formula; space group; system; theory; remark; result
Mo2CoNi; I4/mmm; -; PBEsol; -; "DOS within ~0.2 eV of EF 0.844 states/eV per atom; avg. Fermi velocity vF 3.763 10⁵ m/s; spin polarization ratio near the Fermi energy 16.25 %; G_VRH 119.6 GPa; aggregate Young's modulus Y (VRH) 312.3 GPa; C11 347.3 GPa"
MgGa2 (110); I4/mmm; 4.3 Å slab; r2SCAN; -; E_vac − EF 4.14 eV
LiVSe2 (11-20); R3m; 16.8 Å slab; PBEsol; -; surface energy 0.95 J/m²
Sb6SeS5; P1; -; OFR2; doubtful: it includes the strain energy of another functional's geometry; mixing enthalpy with respect to Imm2 SbSe and Imm2 SbS 2.487 meV/atom
ScCo2Al; Pm-3m; -; PBEsol; -; mean atomic volume 12.9 Å3/atom
IrRh3; I4/mmm; (100) surface, 3.8 Å film; r2SCAN; -; "average nearest-neighbor distance 2.536 Å; film thickness measured between the outermost atomic centers 2.186 Å; shortest interatomic distance 2.512 Å"
CsRbSb2S4 (100); C2; 19.7 Å slab; PBEsol; -; theoretical bandgap 1.68 eV
RbLi2InCl6; R-3; -; r2SCAN; doubtful; harmonic average of the effective mass of holes over crystal directions 1.711 m0